Relaxed structures from a DFT study of Pb on Te's site in free-standing monolayer 2H-MoTe2

They can include metastable forms and reference structures, such as a clean host or a free molecule. Learned potentials proposed many of the starting structures, and made any amorphous part.

A slab (Mo36PbTe71), relaxed in HSE06:
108
Lattice="21.0747 0 0 -10.5374 18.2512 0 0 0 20" pbc="T T F"
Te 0.003 2.033 7.925
Te 3.507 2.032 7.995
Te 7.025 2.03 8.032
Te 10.538 2.031 8.046
Te 14.053 2.031 8.034
Te 17.573 2.032 8.003
Te -1.766 5.076 7.977
Te 1.767 5.08 7.971
Te 5.268 5.071 8.036
Te 8.783 5.07 8.044
Te 12.296 5.069 8.046
Te 15.809 5.07 8.038
Te -3.518 8.113 8.033
Te 0 8.113 8.034
Te 3.518 8.116 8.029
Te 7.028 8.112 8.041
Te 14.048 8.111 8.043
Te -5.272 11.153 8.047
Te -1.759 11.157 8.034
Te 1.757 11.157 8.032
Te 5.272 11.154 8.044
Te 8.783 11.151 8.045
Te 12.293 11.151 8.046
Te -7.032 14.194 8.04
Te -3.515 14.195 8.037
Te -0.002 14.197 8.04
Te 3.512 14.194 8.034
Te 7.03 14.194 8.038
Te 10.538 14.19 8.035
Te -8.795 17.233 8.006
Te -5.273 17.237 8.032
Te -1.758 17.239 8.037
Te 1.755 17.239 8.037
Te 5.267 17.234 8.024
Te 8.791 17.232 8.004
Te 10.539 8.11 8.05
Mo -1.683 3.047 9.734
Mo 1.698 3.054 9.729
Mo 3.483 -0.001 9.796
Mo 7.019 0.006 9.82
Mo 10.536 -0.001 9.827
Mo 14.056 0.003 9.819
Mo -0.005 0.07 9.757
Mo 5.254 3.036 9.808
Mo 8.774 3.042 9.83
Mo 12.302 3.04 9.83
Mo 15.822 3.038 9.811
Mo 0 6.043 9.788
Mo -3.49 6.072 9.81
Mo 3.491 6.077 9.806
Mo 7.023 6.086 9.827
Mo 10.538 6.08 9.835
Mo 14.055 6.085 9.83
Mo -1.762 9.126 9.817
Mo 1.763 9.126 9.816
Mo 5.269 9.12 9.827
Mo 8.78 9.125 9.834
Mo 12.296 9.124 9.835
Mo 15.806 9.119 9.83
Mo -3.51 12.169 9.827
Mo -0.001 12.164 9.823
Mo 3.509 12.169 9.825
Mo 7.029 12.17 9.829
Mo 10.537 12.167 9.831
Mo 14.045 12.17 9.832
Mo -5.272 15.211 9.821
Mo -1.762 15.212 9.825
Mo 1.759 15.21 9.824
Mo 5.269 15.211 9.818
Mo 8.793 15.219 9.815
Mo 12.281 15.221 9.817
Mo 7.044 18.241 9.793
Te 3.439 2.033 11.564
Te 7.003 2.029 11.609
Te 10.538 2.027 11.613
Te 14.073 2.027 11.609
Te 17.639 2.024 11.56
Te -1.718 5.027 11.59
Te 1.724 5.029 11.588
Te 5.251 5.064 11.596
Te 8.775 5.067 11.618
Te 12.3 5.066 11.619
Te 15.825 5.062 11.601
Te -3.503 8.096 11.607
Te 0.001 8.087 11.58
Te 3.504 8.098 11.605
Te 7.021 8.109 11.619
Te 10.537 8.11 11.621
Te 14.055 8.108 11.622
Te -1.755 11.149 11.611
Te 1.755 11.148 11.61
Te -5.267 11.153 11.614
Te 5.267 11.153 11.611
Te 8.78 11.156 11.62
Te 12.294 11.155 11.621
Te -7.035 14.211 11.609
Te -3.518 14.199 11.613
Te -0.001 14.196 11.608
Te 3.516 14.198 11.61
Te 7.033 14.21 11.606
Te 10.537 14.203 11.611
Te -5.29 17.249 11.594
Te -1.764 17.241 11.611
Te 1.762 17.24 11.609
Te 5.285 17.245 11.595
Te -8.812 17.286 11.586
Te 8.805 17.284 11.583
Pb -0.009 1.981 12.075

A slab (Mo36PbTe71, charge -1, net moment 1 μB), relaxed in r2SCAN+rVV10:
108
Lattice="21.2375 0 0 -10.6187 18.3922 0 0 0 20" pbc="T T F"
Te 0.006 2.05 7.984
Te 3.553 2.048 8.014
Te 7.082 2.043 8.037
Te 10.619 2.04 8.038
Te 14.156 2.037 8.037
Te 17.68 2.029 8.004
Te -1.755 5.082 8.037
Te 1.782 5.115 8.017
Te 5.314 5.11 8.033
Te 8.853 5.107 8.035
Te 12.395 5.105 8.036
Te 15.941 5.098 8.041
Te -3.533 8.161 8.038
Te 0.004 8.166 8.035
Te 3.542 8.176 8.036
Te 7.08 8.178 8.036
Te 10.623 8.177 8.035
Te 14.165 8.171 8.037
Te -5.31 11.24 8.039
Te -1.771 11.235 8.035
Te 1.768 11.238 8.034
Te 5.309 11.242 8.039
Te 8.85 11.249 8.038
Te 12.389 11.249 8.04
Te -7.087 14.319 8.041
Te -3.545 14.306 8.037
Te -0.004 14.302 8.035
Te 3.533 14.301 8.035
Te 7.075 14.307 8.04
Te 10.617 14.323 8.044
Te -8.865 17.398 8.041
Te -5.314 17.376 8.038
Te -1.772 17.368 8.034
Te 1.763 17.365 8.035
Te 5.293 17.36 8.031
Te 8.828 17.365 8.008
Mo 3.55 0.031 9.827
Mo 21.166 0.057 9.777
Mo 15.936 3.049 9.826
Mo 19.474 2.978 9.775
Mo 1.773 3.06 9.782
Mo 5.311 3.067 9.824
Mo 8.852 3.064 9.83
Mo 12.39 3.061 9.831
Mo -3.527 6.115 9.829
Mo 0.028 6.124 9.826
Mo 3.544 6.132 9.823
Mo 7.085 6.133 9.827
Mo 10.624 6.13 9.826
Mo 14.166 6.124 9.829
Mo -5.302 9.192 9.83
Mo -1.765 9.191 9.829
Mo 1.77 9.198 9.828
Mo 5.31 9.198 9.83
Mo 8.852 9.201 9.828
Mo 12.393 9.199 9.828
Mo -7.078 12.271 9.832
Mo -3.538 12.262 9.829
Mo -0.001 12.259 9.828
Mo 3.535 12.261 9.831
Mo 7.078 12.265 9.833
Mo 10.617 12.273 9.832
Mo -8.856 15.347 9.832
Mo -5.311 15.333 9.832
Mo -1.772 15.325 9.829
Mo 1.764 15.322 9.83
Mo 5.298 15.322 9.831
Mo 8.84 15.343 9.829
Mo -3.537 18.389 9.829
Mo -0.003 18.387 9.83
Mo 3.529 18.384 9.83
Mo 7.064 18.386 9.817
Te 7.073 2.043 11.621
Te 10.619 2.04 11.623
Te 14.165 2.037 11.622
Te 17.734 2.017 11.622
Te 3.509 2.06 11.62
Te -1.729 5.032 11.591
Te 1.768 5.071 11.614
Te 5.311 5.109 11.616
Te 8.852 5.109 11.621
Te 12.394 5.106 11.621
Te 15.942 5.094 11.62
Te -3.528 8.157 11.622
Te 0.004 8.163 11.62
Te 3.537 8.168 11.622
Te 7.081 8.176 11.621
Te 10.623 8.176 11.619
Te 14.165 8.171 11.62
Te -5.308 11.24 11.621
Te -1.77 11.234 11.621
Te 1.767 11.236 11.623
Te 5.307 11.241 11.624
Te 8.85 11.245 11.624
Te 12.39 11.246 11.621
Te -7.088 14.325 11.626
Te -3.543 14.306 11.622
Te -0.004 14.301 11.622
Te 3.533 14.302 11.625
Te 7.078 14.315 11.624
Te 10.613 14.327 11.624
Te -8.896 17.448 11.593
Te -5.316 17.379 11.621
Te -1.773 17.368 11.624
Te 1.764 17.365 11.625
Te 5.303 17.367 11.62
Te 8.843 17.418 11.621
Pb 0.024 2.059 12.016

A slab (Mo36PbTe71, charge -1, net moment 1 μB), relaxed in HSE06:
108
Lattice="21.0747 0 0 -10.5374 18.2512 0 0 0 20" pbc="T T F"
Te 0.006 2.033 7.985
Te 3.532 2.036 8.025
Te 17.54 2.014 8.007
Te -1.743 5.051 8.046
Te 1.773 5.08 8.027
Te 5.239 17.22 8.033
Te 8.757 17.225 8.007
Te -8.791 17.26 8.047
Te 7.034 2.03 8.058
Te 10.539 2.027 8.064
Te 14.043 2.025 8.054
Te 5.282 5.078 8.053
Te 8.792 5.074 8.067
Te 12.301 5.071 8.069
Te 15.816 5.067 8.062
Te -3.507 8.104 8.069
Te 0.003 8.109 8.059
Te 3.518 8.118 8.058
Te 7.033 8.12 8.067
Te 10.546 8.118 8.076
Te 14.057 8.113 8.078
Te -1.761 11.15 8.07
Te -5.27 11.153 8.078
Te 1.75 11.153 8.061
Te 5.268 11.154 8.064
Te 8.786 11.16 8.069
Te 12.298 11.161 8.078
Te -7.03 14.205 8.068
Te -3.518 14.194 8.07
Te -0.01 14.189 8.064
Te 3.498 14.186 8.054
Te 7.017 14.191 8.054
Te 10.539 14.206 8.061
Te -5.27 17.241 8.057
Te -1.759 17.233 8.06
Te 1.741 17.23 8.054
Mo 3.524 0.034 9.83
Mo 7.027 0 9.844
Mo 21.002 0.051 9.768
Mo 1.759 3.039 9.784
Mo 5.274 3.048 9.832
Mo 8.786 3.043 9.85
Mo 12.296 3.039 9.849
Mo 15.814 3.027 9.83
Mo 19.325 2.956 9.768
Mo -3.499 6.068 9.842
Mo 0.032 6.076 9.831
Mo 3.521 6.085 9.832
Mo 7.034 6.09 9.848
Mo 1.757 9.128 9.845
Mo 3.506 12.165 9.847
Mo 7.023 12.17 9.849
Mo -8.789 15.23 9.841
Mo 1.747 15.204 9.845
Mo 5.252 15.203 9.834
Mo 8.772 15.224 9.83
Mo -0.005 18.247 9.847
Mo 3.5 18.241 9.834
Mo 6.997 18.237 9.807
Mo 10.546 6.086 9.857
Mo 14.06 6.078 9.855
Mo -5.259 9.122 9.862
Mo -1.751 9.12 9.852
Mo 5.271 9.129 9.85
Mo 8.786 9.133 9.857
Mo 12.301 9.13 9.863
Mo -7.024 12.179 9.862
Mo -3.512 12.168 9.859
Mo -0.003 12.164 9.852
Mo 10.536 12.18 9.855
Mo -5.271 15.218 9.851
Mo -1.76 15.209 9.852
Te 3.484 2.048 11.614
Te 7.016 2.031 11.627
Te 10.54 2.024 11.635
Te 14.063 2.018 11.622
Te 17.598 1.994 11.607
Te -1.714 4.991 11.588
Te 1.759 5.032 11.613
Te 15.828 5.047 11.627
Te 5.269 5.07 11.622
Te 8.784 5.07 11.638
Te 12.303 5.063 11.64
Te -3.495 8.087 11.638
Te 0.008 8.093 11.627
Te 3.51 8.102 11.629
Te 7.026 8.115 11.638
Te 10.541 8.115 11.644
Te 14.06 8.105 11.645
Te -1.755 11.146 11.641
Te 1.755 11.148 11.636
Te -5.267 11.155 11.646
Te 5.266 11.157 11.635
Te 8.78 11.166 11.64
Te 12.293 11.166 11.645
Te -7.038 14.224 11.638
Te -3.519 14.201 11.64
Te -0.004 14.194 11.636
Te 3.507 14.194 11.63
Te 7.022 14.212 11.622
Te 10.528 14.226 11.627
Te -1.762 17.239 11.636
Te 1.753 17.234 11.629
Te 5.261 17.233 11.614
Te -8.828 17.316 11.586
Te -5.281 17.254 11.626
Te 8.768 17.286 11.607
Pb 0.022 2.041 12.015

A slab (Mo36PbTe71, charge -2), relaxed in r2SCAN+rVV10:
108
Lattice="21.2375 0 0 -10.6187 18.3922 0 0 0 20" pbc="T T F"
Te 0 2.044 8.053
Te 3.547 2.029 8.051
Te 7.079 2.037 8.071
Te 10.619 2.04 8.074
Te 14.158 2.037 8.07
Te 17.69 2.029 8.05
Te -1.761 5.122 8.051
Te 1.762 5.124 8.05
Te 5.3 5.103 8.069
Te 8.846 5.104 8.077
Te 12.392 5.104 8.077
Te 15.938 5.103 8.069
Te -3.534 8.178 8.07
Te 0.001 8.187 8.059
Te 3.535 8.179 8.07
Te 7.074 8.174 8.077
Te 10.619 8.174 8.079
Te 14.164 8.174 8.077
Te -5.307 11.242 8.075
Te -1.768 11.246 8.07
Te 1.768 11.246 8.07
Te 5.307 11.242 8.075
Te 8.847 11.245 8.078
Te 12.39 11.245 8.078
Te -7.074 14.308 8.072
Te -3.535 14.304 8.071
Te 0 14.306 8.069
Te 3.534 14.304 8.071
Te 7.074 14.308 8.072
Te 10.619 14.317 8.072
Te -8.833 17.37 8.053
Te -5.3 17.364 8.062
Te -1.766 17.366 8.07
Te 1.766 17.366 8.07
Te 5.3 17.364 8.062
Te 8.834 17.371 8.053
Mo 1.773 3.068 9.808
Mo 19.464 3.066 9.808
Mo -10.617 18.39 9.81
Mo 5.308 3.056 9.855
Mo 8.849 3.058 9.867
Mo 12.389 3.058 9.866
Mo 15.93 3.056 9.854
Mo -3.531 6.135 9.854
Mo 3.532 6.136 9.854
Mo 7.073 6.127 9.864
Mo 10.619 6.127 9.868
Mo 14.165 6.127 9.864
Mo 0 6.159 9.853
Mo -5.302 9.2 9.867
Mo -1.763 9.208 9.861
Mo 1.764 9.207 9.861
Mo 5.303 9.2 9.867
Mo 8.847 9.198 9.868
Mo 12.392 9.197 9.868
Mo -7.073 12.265 9.868
Mo -3.535 12.264 9.866
Mo 0 12.268 9.865
Mo 3.535 12.264 9.866
Mo 7.073 12.266 9.868
Mo 10.619 12.269 9.866
Mo -8.841 15.333 9.857
Mo -5.297 15.326 9.863
Mo -1.765 15.324 9.865
Mo 1.765 15.324 9.865
Mo 5.297 15.326 9.863
Mo 8.841 15.333 9.856
Mo -7.056 18.379 9.855
Mo -3.533 18.381 9.862
Mo 0 18.386 9.866
Mo 3.533 18.382 9.862
Mo 7.056 18.38 9.855
Te 3.494 2.039 11.638
Te 17.744 2.039 11.638
Te -1.741 5.072 11.636
Te 1.742 5.074 11.636
Te 5.29 5.098 11.646
Te 15.948 5.098 11.646
Te 10.618 14.329 11.648
Te -8.867 17.413 11.639
Te 8.867 17.414 11.638
Te 7.066 2.036 11.653
Te 10.619 2.039 11.659
Te 14.171 2.037 11.653
Te 8.843 5.104 11.656
Te 12.396 5.104 11.656
Te -3.526 8.167 11.653
Te 0 8.178 11.655
Te 3.527 8.167 11.653
Te 7.072 8.171 11.656
Te 10.619 8.174 11.658
Te 14.167 8.171 11.656
Te -5.305 11.242 11.659
Te -1.767 11.242 11.658
Te 1.767 11.242 11.658
Te 5.305 11.242 11.659
Te 8.848 11.247 11.658
Te 12.389 11.247 11.657
Te -7.079 14.319 11.656
Te -3.537 14.306 11.659
Te 0 14.305 11.661
Te 3.536 14.306 11.659
Te 7.079 14.32 11.655
Te -5.306 17.369 11.656
Te -1.769 17.367 11.659
Te 1.769 17.368 11.659
Te 5.306 17.369 11.656
Pb 0.001 2.046 11.95

A slab (Mo36PbTe71, charge -2, net moment 2 μB), relaxed in r2SCAN+rVV10:
108
Lattice="21.2375 0 0 -10.6187 18.3922 0 0 0 20" pbc="T T F"
Te -0.007 2.038 7.986
Te 3.525 2.032 8.033
Te -1.782 5.139 8.011
Te 1.756 5.114 8.027
Te -8.833 17.344 8.016
Te 8.864 17.374 8.05
Te 7.07 2.041 8.071
Te 10.619 2.047 8.085
Te 14.169 2.047 8.076
Te 17.718 2.053 8.051
Te 5.291 5.1 8.072
Te 8.84 5.104 8.084
Te 12.385 5.106 8.082
Te 15.928 5.111 8.065
Te -3.545 8.187 8.058
Te -0.003 8.194 8.052
Te 3.535 8.175 8.065
Te 7.071 8.168 8.084
Te 10.612 8.168 8.084
Te 14.155 8.172 8.077
Te -5.309 11.239 8.068
Te 1.774 11.25 8.068
Te 5.31 11.24 8.08
Te 8.845 11.236 8.081
Te 12.387 11.235 8.076
Te -1.767 11.251 8.063
Te -7.073 14.295 8.061
Te -3.531 14.305 8.066
Te 0.008 14.313 8.072
Te 3.546 14.312 8.075
Te 7.084 14.308 8.073
Te 10.62 14.299 8.062
Te -5.301 17.361 8.056
Te -1.762 17.373 8.071
Te 1.777 17.377 8.076
Te 5.321 17.377 8.066
Mo 0.062 0.022 9.789
Mo 17.715 0.004 9.845
Mo 1.701 3.043 9.772
Mo 5.279 3.049 9.849
Mo -1.705 3.116 9.785
Mo -3.528 6.139 9.841
Mo -0.03 6.137 9.825
Mo 3.511 6.125 9.845
Mo -1.776 9.206 9.849
Mo -8.843 15.329 9.841
Mo 8.861 15.333 9.85
Mo -7.096 18.362 9.83
Mo 10.622 -0.002 9.868
Mo 14.172 0 9.864
Mo 8.835 3.059 9.871
Mo 12.397 3.065 9.872
Mo 15.95 3.071 9.852
Mo 7.061 6.119 9.869
Mo 10.614 6.124 9.875
Mo 14.161 6.127 9.865
Mo -5.306 9.199 9.861
Mo 1.768 9.202 9.853
Mo 5.296 9.192 9.868
Mo 8.843 9.193 9.873
Mo 12.385 9.194 9.869
Mo -7.075 12.26 9.861
Mo -3.539 12.262 9.858
Mo 0.003 12.268 9.859
Mo 3.54 12.267 9.865
Mo 7.078 12.267 9.869
Mo 10.619 12.262 9.863
Mo -5.305 15.321 9.851
Mo -1.765 15.33 9.861
Mo 1.775 15.333 9.866
Mo 5.317 15.336 9.862
Mo -3.54 18.386 9.857
Te 3.451 2.023 11.609
Te 7.047 2.037 11.649
Te 17.783 2.065 11.611
Te -1.746 5.093 11.635
Te 1.708 5.059 11.611
Te 5.27 5.09 11.642
Te 15.95 5.11 11.642
Te -3.532 8.17 11.643
Te -0.006 8.169 11.63
Te 3.519 8.157 11.648
Te -1.768 11.241 11.647
Te -7.081 14.313 11.642
Te -3.54 14.307 11.647
Te 10.627 14.317 11.642
Te -8.859 17.393 11.636
Te -5.323 17.369 11.634
Te 5.335 17.384 11.648
Te 8.907 17.421 11.613
Te 10.618 2.043 11.657
Te 14.189 2.046 11.652
Te 8.834 5.102 11.661
Te 12.394 5.106 11.661
Te 7.065 8.166 11.658
Te 10.615 8.171 11.662
Te 14.164 8.173 11.654
Te -5.306 11.241 11.652
Te 1.769 11.24 11.651
Te 5.306 11.24 11.657
Te 8.848 11.244 11.658
Te 12.39 11.243 11.654
Te 0.003 14.308 11.652
Te 3.549 14.313 11.655
Te 7.094 14.325 11.651
Te -1.772 17.372 11.654
Te 1.781 17.376 11.657
Pb -0.021 2.028 12.014

A slab (Mo36PbTe71, charge -1, net moment 1 μB), relaxed in HSE06:
108
Lattice="21.0747 0 0 -10.5374 18.2512 0 0 0 20" pbc="T T F"
Te -0.001 2.032 7.986
Te 3.541 2.02 8.002
Te 7.034 2.025 8.037
Te 10.537 2.026 8.04
Te 14.04 2.027 8.036
Te 17.534 2.028 8.005
Te 1.753 5.046 8.038
Te -1.762 5.056 8.032
Te 5.267 5.067 8.043
Te 8.779 5.072 8.043
Te 12.289 5.073 8.041
Te 15.801 5.072 8.039
Te -3.513 8.106 8.043
Te -0.001 8.092 8.045
Te 3.51 8.1 8.046
Te 7.022 8.115 8.048
Te 10.534 8.12 8.048
Te 14.047 8.118 8.046
Te -1.755 11.144 8.041
Te 1.757 11.143 8.043
Te -5.27 11.154 8.047
Te 5.27 11.153 8.05
Te 12.291 11.167 8.049
Te -7.024 14.202 8.042
Te -3.507 14.188 8.038
Te 0.002 14.186 8.039
Te 3.512 14.19 8.041
Te 7.028 14.206 8.045
Te -8.767 17.246 8.013
Te -5.249 17.23 8.029
Te -1.748 17.229 8.033
Te 1.753 17.231 8.034
Te 5.258 17.236 8.034
Te 8.778 17.258 8.025
Te 8.781 11.167 8.051
Te 10.537 14.219 8.051
Mo 3.543 0.012 9.808
Mo 17.536 0.028 9.813
Mo 0.024 0.058 9.761
Mo 1.771 2.964 9.776
Mo 5.272 3.031 9.818
Mo 8.783 3.041 9.826
Mo 12.289 3.043 9.825
Mo 15.799 3.039 9.816
Mo 19.299 2.99 9.779
Mo -0.009 6.065 9.826
Mo 3.509 6.07 9.825
Mo 7.025 6.083 9.83
Mo 10.535 6.087 9.829
Mo 14.043 6.087 9.827
Mo 17.558 6.077 9.821
Mo -5.267 9.125 9.831
Mo -1.756 9.119 9.828
Mo 1.753 9.117 9.83
Mo 5.263 9.123 9.834
Mo 8.778 9.134 9.834
Mo 12.292 9.135 9.832
Mo -7.024 12.177 9.832
Mo -3.507 12.164 9.828
Mo 0.001 12.16 9.827
Mo 3.509 12.165 9.83
Mo 7.024 12.179 9.835
Mo 10.537 12.185 9.834
Mo -8.774 15.234 9.824
Mo -5.259 15.208 9.824
Mo -1.751 15.204 9.824
Mo 1.755 15.206 9.825
Mo 5.264 15.212 9.826
Mo 8.779 15.236 9.826
Mo -3.498 18.244 9.82
Mo 0.001 18.245 9.823
Mo 3.501 18.247 9.821
Te 3.497 2.011 11.611
Te 7.023 2.022 11.607
Te 10.537 2.023 11.61
Te 14.051 2.026 11.607
Te 17.574 2.028 11.613
Te -1.753 5.011 11.593
Te 1.738 4.998 11.588
Te 5.263 5.057 11.608
Te 8.779 5.068 11.615
Te 12.291 5.07 11.614
Te 15.805 5.064 11.605
Te -3.508 8.098 11.614
Te -0.003 8.09 11.611
Te 3.503 8.093 11.616
Te 7.021 8.111 11.617
Te 10.536 8.117 11.616
Te 14.049 8.113 11.615
Te -1.754 11.145 11.614
Te 1.754 11.144 11.615
Te -5.267 11.156 11.615
Te 5.266 11.155 11.616
Te 8.781 11.167 11.619
Te 12.293 11.167 11.619
Te -7.026 14.215 11.613
Te -3.508 14.193 11.612
Te 0.002 14.19 11.611
Te 3.511 14.195 11.613
Te 7.029 14.219 11.615
Te 10.539 14.23 11.611
Te -5.259 17.238 11.604
Te -1.751 17.232 11.611
Te 1.755 17.233 11.611
Te 5.264 17.245 11.605
Te -8.782 17.304 11.593
Te 8.8 17.315 11.584
Pb -0.007 2.061 12.014

A slab (Mo36PbTe71, charge -2), relaxed in HSE06:
108
Lattice="21.0747 0 0 -10.5374 18.2512 0 0 0 20" pbc="T T F"
Te 0.001 2.028 8.07
Te 3.525 2.014 8.057
Te 7.028 2.021 8.078
Te 10.537 2.024 8.084
Te 14.047 2.021 8.079
Te 17.552 2.014 8.06
Te -1.75 5.088 8.056
Te 1.75 5.086 8.058
Te 5.261 5.065 8.079
Te 8.778 5.065 8.085
Te 12.295 5.065 8.084
Te 15.813 5.066 8.077
Te -3.509 8.119 8.075
Te 0 8.124 8.07
Te 3.508 8.118 8.078
Te 7.02 8.111 8.085
Te 10.536 8.111 8.086
Te 14.054 8.111 8.083
Te -5.266 11.156 8.08
Te -1.754 11.16 8.077
Te 1.755 11.16 8.079
Te 5.265 11.156 8.084
Te 8.778 11.157 8.084
Te 12.295 11.157 8.084
Te -7.017 14.196 8.075
Te -3.506 14.195 8.078
Te 0 14.196 8.079
Te 3.506 14.194 8.08
Te 7.018 14.196 8.079
Te 10.538 14.203 8.077
Te -8.763 17.234 8.058
Te -5.258 17.231 8.07
Te -1.751 17.233 8.079
Te 1.752 17.233 8.081
Te 5.258 17.231 8.072
Te 8.763 17.234 8.059
Mo 1.771 3.048 9.811
Mo 19.306 3.053 9.811
Mo 10.538 18.235 9.812
Mo 5.271 3.032 9.855
Mo 8.782 3.035 9.868
Mo 12.293 3.036 9.868
Mo 15.803 3.034 9.855
Mo -3.507 6.094 9.853
Mo -0.001 6.11 9.854
Mo 3.505 6.092 9.855
Mo 7.021 6.081 9.865
Mo 10.537 6.081 9.869
Mo 14.053 6.081 9.864
Mo -5.263 9.13 9.865
Mo -1.753 9.137 9.861
Mo 1.751 9.138 9.863
Mo 5.262 9.13 9.868
Mo 8.779 9.127 9.869
Mo 12.296 9.127 9.867
Mo -7.018 12.171 9.865
Mo -3.508 12.17 9.865
Mo 0 12.173 9.866
Mo 3.507 12.17 9.868
Mo 7.019 12.169 9.868
Mo 10.536 12.172 9.864
Mo -8.77 15.209 9.853
Mo -5.258 15.207 9.861
Mo -1.751 15.207 9.866
Mo 1.751 15.207 9.868
Mo 5.256 15.207 9.865
Mo 8.773 15.211 9.855
Mo -7.002 18.239 9.855
Mo -3.504 18.24 9.863
Mo 0 18.246 9.868
Mo 3.505 18.242 9.865
Mo 7.002 18.237 9.857
Te 3.475 2.023 11.633
Te 7.013 2.021 11.648
Te 14.062 2.023 11.648
Te 17.6 2.025 11.632
Te -1.735 5.043 11.631
Te 1.733 5.039 11.631
Te 5.25 5.059 11.638
Te 15.824 5.061 11.638
Te -3.502 8.107 11.646
Te -0.001 8.116 11.647
Te 3.5 8.105 11.648
Te 14.057 8.109 11.648
Te 12.295 11.161 11.648
Te -7.024 14.207 11.647
Te 7.026 14.208 11.648
Te 10.539 14.215 11.638
Te -5.266 17.234 11.647
Te -8.795 17.269 11.631
Te 8.797 17.27 11.633
Te 10.537 2.024 11.654
Te 8.775 5.065 11.651
Te 12.299 5.066 11.651
Te 7.018 8.109 11.651
Te 10.538 8.112 11.651
Te -5.265 11.156 11.651
Te -1.755 11.155 11.651
Te 1.753 11.155 11.653
Te 5.265 11.156 11.654
Te 8.781 11.16 11.651
Te -3.511 14.196 11.651
Te -0.001 14.195 11.655
Te 3.51 14.196 11.654
Te -1.756 17.234 11.654
Te 1.755 17.235 11.654
Te 5.265 17.235 11.65
Pb 0 2.027 11.944

A slab (Mo36PbTe71, charge +2), relaxed in rev-vdW-DF2:
108
Lattice="21.2289 0 0 -10.6145 18.3848 0 0 0 20" pbc="T T F"
Te 0.001 2.044 7.76
Te 3.516 2.075 7.936
Te 17.713 2.075 7.936
Te -1.785 5.072 7.936
Te 1.786 5.073 7.935
Te -8.884 17.367 7.939
Te 8.884 17.368 7.938
Te 7.074 2.056 7.989
Te 10.614 2.051 8.006
Te 14.154 2.056 7.989
Te 5.314 5.111 7.991
Te 8.849 5.111 8
Te 12.381 5.111 8.001
Te 15.916 5.11 7.992
Te -3.548 8.164 7.988
Te 0 8.155 7.991
Te 3.549 8.164 7.987
Te 7.082 8.172 8.001
Te 10.615 8.171 8.006
Te 14.148 8.172 8.001
Te -5.314 11.232 8.006
Te -1.773 11.229 7.995
Te 1.774 11.229 7.995
Te 5.314 11.232 8.005
Te 8.848 11.231 8.001
Te 12.382 11.231 8.002
Te -7.088 14.295 7.99
Te -3.547 14.3 7.996
Te 0 14.3 8.003
Te 3.547 14.3 7.995
Te 7.089 14.295 7.989
Te 10.615 14.293 7.993
Te -5.322 17.373 7.993
Te -1.774 17.371 7.995
Te 1.774 17.371 7.995
Te 5.322 17.373 7.992
Mo 0 0.159 9.695
Mo -1.634 2.987 9.693
Mo 1.635 2.988 9.693
Mo 3.462 0.045 9.752
Mo 7.061 0.02 9.801
Mo 10.614 0.004 9.81
Mo 14.168 0.02 9.8
Mo 17.766 0.045 9.752
Mo 5.271 3.059 9.789
Mo 8.834 3.073 9.815
Mo 12.395 3.072 9.815
Mo 15.958 3.059 9.79
Mo 0.001 6.041 9.75
Mo -3.515 6.1 9.789
Mo 3.516 6.101 9.788
Mo 7.079 6.13 9.813
Mo 10.615 6.129 9.819
Mo 14.151 6.13 9.814
Mo -1.778 9.17 9.8
Mo 1.779 9.17 9.799
Mo 5.308 9.179 9.814
Mo 8.847 9.193 9.819
Mo 12.384 9.192 9.82
Mo 15.921 9.179 9.815
Mo 0 12.243 9.806
Mo -3.541 12.255 9.81
Mo 3.542 12.255 9.809
Mo 7.089 12.263 9.815
Mo 10.615 12.255 9.814
Mo 14.141 12.263 9.816
Mo -5.332 15.325 9.801
Mo -1.781 15.329 9.807
Mo 1.782 15.328 9.806
Mo 5.332 15.325 9.8
Mo -8.859 15.355 9.791
Mo 8.859 15.355 9.791
Te 3.436 2.047 11.566
Te 10.614 2.046 11.621
Te 17.793 2.046 11.566
Te 7.047 2.051 11.617
Te 14.182 2.05 11.617
Te -1.72 5.018 11.565
Te 1.721 5.02 11.565
Te 5.298 5.102 11.607
Te 8.843 5.107 11.633
Te 12.386 5.107 11.632
Te 15.932 5.102 11.608
Te -3.529 8.142 11.616
Te 0.001 8.112 11.578
Te 3.53 8.143 11.616
Te 7.076 8.17 11.632
Te 10.615 8.171 11.634
Te 14.154 8.169 11.633
Te -5.309 11.234 11.621
Te -1.769 11.219 11.615
Te 1.77 11.219 11.615
Te 5.31 11.234 11.62
Te 8.846 11.237 11.633
Te 12.383 11.237 11.633
Te -7.097 14.322 11.618
Te -3.553 14.308 11.616
Te 0 14.3 11.61
Te 3.553 14.307 11.615
Te 7.097 14.322 11.617
Te 10.615 14.31 11.609
Te -5.359 17.395 11.58
Te -1.783 17.373 11.616
Te 1.783 17.373 11.615
Te 5.359 17.394 11.579
Te -8.898 17.451 11.567
Te 8.897 17.451 11.567
Pb -0.001 2.041 12.24
